According to GGA-PBE, a gallium-on-germanium substitution (Ga$_{\mathrm{Ge}}$) (next to 1 Mo, 5 Si and 4 W) in Ge$_2$MoSi$_2$W in P4mm, #99 (6.25% Ga-doped) has a D(E) averaged from about 0.4 eV below to about 0.4 eV above E$_F$ of 0.192 states/eV per atom.
At the r2SCAN+D3(BJ) level, a sheet of AsP in C2 (1 layer) shows an ionization energy of 4.8 eV.
At the PET-OMAD-S (machine-learned potential) level, a 2D sheet of Pd$_2$SSe$_2$Te shows a ΔE$_f$ of -0.2 eV/atom.
At the PET-OMat-S+D3(BJ) (machine-learned potential) level, a 2D sheet of CdI2-type Se$_2$Sn (4-layer slab) shows an energy of cleavage of 0.4 J m⁻².
According to GGA-PBE, a 2D sheet of AsGePSi has a mixing energy relative to isostructural Ge$_2$AsP and Si$_2$AsP sheets of 6.978 meV per atom.
At the PBE+D3(BJ) level, a sheet of 2H-SnS2 in P-3m1 (4 layers) shows a mean nearest-neighbour distance of 2.583 Å, a vertical height h between the lowest and highest atoms of 20.44 Å and an average interlayer distance d of 5.826 Å.
According to r²SCAN, Au substituting for Mg in CuMg in Pm-3m (1 in 16) has a cell length a of 3.108 Å, an average bond length at the dopant site (8 nearest neighbors) of 2.685 Å and a volumetric strain based on volume per atom of -0.811 %.
At the GGA-PBE level, KBiAlTaO6 in P4mm shows a mean atomic volume of 12 Å³/atom.
According to GGA-PBE, a neutral boron antisite on the aluminum site (B$_{\mathrm{Al}}$) (site 2 of 2) in AlAs$_2$B$_2$P in P3m1, #156 (48 atoms per supercell, pure elements as reference) (remark: doubtful: it includes the strain energy of another functional's geometry) has an E$_{form}$ of 0.1 eV.
At the GGA-PBE level, Na$_2$OSe(110) surface in P4/mmm, #123 (thickness t = 8.2 Å) shows a work function φ of 4.0 eV.
At the MACE-MPA-0+D3(BJ) (machine-learned potential) level, GeO$_4$Si(100) surface in P-42$_1$m, #113 (thickness t = 8.7 Å) shows an E$_{surf}$ of 1.4 J m⁻².
According to GGA-PBEsol, a neutral missing zinc atom (v$_{\mathrm{Zn}}$) (site 2 of 2) in Ge$_2$N$_6$SiZn$_3$ in C2/m, #12 (36-atom simulation cell) (remark: doubtful) has a total spin moment m$_s$ of the cell of 0.010 Bohr magnetons.
According to GGA-PBEsol, a neutral gallium antisite on the indium site (Ga$_{\mathrm{In}}$) in AlGa$_2$InO$_6$ in R3, #146 (40-atom simulation cell) has a calculated largest eigenvalue gap in the neighborhood of the Fermi level of 2.635 eV and a calculated E$_{LUMO}$ − E$_{HOMO}$ of 2.635 eV.
According to GGA-PBEsol, AlGaN$_5$Sc$_2$Y in Cm, #8 has a ΔE$_f$ of -1.4 eV/atom.
According to HSEsol, Cu2O in Pn-3m has a calculated direct gap E$_g$,dir of 2.102 eV. Experimentally, it has a band gap of 2.1 eV (cuprite).
At the GGA-PBEsol level, Ga substituting for Si in BaAl2Si2O8 in P-3 (1 in 6) shows a cell length a of 5.340 Å, a c-axis length of 7.867 Å, an average bond length at the dopant site (4 nearest neighbors) of 1.821 Å and a volumetric strain based on volume per atom of 1.746 %.
At the LDA level, As$_2$BGa in P-4m2, #115 shows a calculated largest eigenvalue gap in the neighborhood of the Fermi level of 0.279 eV and a calculated E$_{LUMO}$ − E$_{HOMO}$ of 0.279 eV.
According to PET-OMat-S (machine-learned potential), an iodine-on-selenium substitution (I$_{\mathrm{Se}}$) in PdSe$_2$ in Pa-3, #205 (1 out of 16) has a substitutional energy of 0.8 eV.
At the LAK level, ferroelectric NNaO$_2$(100) surface (thickness t = 5.3 Å) (remark: doubtful: it includes the strain energy of another functional's geometry) shows an E$_{surf}$ of 0.3 J m⁻².
At the LDA level, a neutral missing hafnium atom (v$_{\mathrm{Hf}}$) (site 3 of 3) in Hf$_3$N$_6$Nb$_2$Ta in P3m1, #156 (48 atoms per supercell, pure elements as reference) shows an E$_{form}$ of 2.9 eV.
According to GGA-PBEsol, TiW(001) surface in P2$_1$/m, #11 (thickness t = 15.4 Å) has a work function φ of 3.5 eV.
According to r²SCAN, a 2D sheet of BN in P-6m2, #187 (1L) has an ionization energy of 6.0 eV.
At the GGA-PBE level, a neutral C-on-Si antisite (site 1 of 5) in SnSi5C6 in P3m1 (36-atom cell) shows an average outward movement of the atoms coordinating the defect site of -0.229 Å and a maximum atomic displacement in the host lattice of 0.231 Å.
At the LAK level, a carbon-on-nitrogen substitution (C$_{\mathrm{N}}$) in Al$_2$NP in R-3m, #166 (1 out of 7) (remark: doubtful) shows a D(E) averaged from about 0.4 eV below to about 0.4 eV above E$_F$ of 0.142 states/eV per atom.